{"formula": "Ca2MgS3", "sg": "Immm", "case": "(010) surface, 13.8 Å film", "xc": "HSE06", "mean nearest-neighbour distance [Å]": 2.691, "separation of the film's two opposite outermost atomic planes [Å]": 11.23, "minimum interatomic distance [Å]": 2.569}
{"formula": "SnNbS₂Se₂", "sg": "P-3m1, #164", "case": "Bi_Sn, 1 in every 4 substituted", "xc": "HSE06+D3(BJ)", "density of states N(E) averaged over approximately EF ± 0.4 eV [states/eV per atom]": 0.309}
{"formula": "(1 0 0)-oriented Zr₄N₅ surface", "sg": "I4/m, #87", "case": "10.8 Å thick layer", "xc": "MS0", "density of states N(E) averaged over approximately EF ± 0.2 eV [states/eV per atom]": 0.153}
{"formula": "HgZn3S3Se", "sg": "R3m", "case": "neutral Hg-on-S antisite (site 3 of 3), 32-atom cell, from the pure elements", "xc": "rev-vdW-DF2", "remark": "doubtful: it includes the strain energy of another functional's geometry", "defect formation enthalpy ΔHf [eV]": 2.87}